First-principles data

Q: What does DFT (r2SCAN) give for W at the Σ9 (114)[1-10] symmetric tilt grain boundary in fcc Rh (substituting for Rh 1.1 Å from the boundary plane, one solute atom per 1.23 nm²) (remark: this method missed its lab check)?
A: The E<sub>seg</sub> relative to a substitutional site in bulk Rh (negative if bound) is -0.18 eV.